First-principles data

When a free-standing (111) film of 2 cation layers cut from monoclinic (P21/c) Hf0.5Zr0.5O2 (Hf and Zr in alternate planes, with 4 H2O taken up on each face per 49 Å² cell) is calculated with one-shot HSE06 on r²SCAN+rVV10 orbitals and geometries (remark: not checked against measurements), the E − E_ref (ref.: bulk monoclinic P21/c with isolated H₂O at 0 K) is -54.0 meV per cation.